DFT results

According to r2SCAN meta-GGA, Cr at the Σ3 (112)[1-10] symmetric tilt grain boundary in fcc Cu (one solute atom per 0.63 nm²) (remark: not checked against measurements) has a FS segregation energy with the solute staying at the site exposed by cleavage, substitutional site in bulk Cu as zero (negative = bound) of -0.09 eV.